Computed values

Calculations on P substituting for C (next to 4 Si) in GeSi2C2Sn [P3m1] (1 in 8) with vdW-DF-cx yield a density of states within about 0.4 eV of the Fermi level of 0.131 states/eV per atom.
Calculations on As1 C17 Si18 [R3m] with r2SCAN yield a lattice constant a of 9.370 Å and a lattice constant c of 15.31 Å.
With LDA, we obtain for the (11-20) surface plane of Co2 Ni1 Si6 [P-3m1] (thickness t = 3.8 Å) a work function of 4.7 eV.
Calculations on the (010) surface plane of Ge1 Si1 Ti1 [P21/c] (thickness t = 7.3 Å) with PET-MAD-S 1.6 (machine-learned potential) yield a surface energy of 1.8 J/m2.
With LDA, we obtain for the (100) surface plane of Zn1 Zr2 [I4/mmm] (thickness t = 6.6 Å) a work function of 4.1 eV.
Calculations on Ca2 F6 Pb1 [P-3m1] with RPBE (remark: doubtful) yield a mean electron effective mass of 0.79 m_e.
Calculations on Co1 Cu1 [P-6m2] with RPBE yield a net magnetic moment of 0.8 μB/atom.
With HSE06@PBE, we obtain for the (11-20) surface plane of zinc silicon nitride [P3m1] (thickness t = 9.1 Å) an electron affinity of 3.6 eV.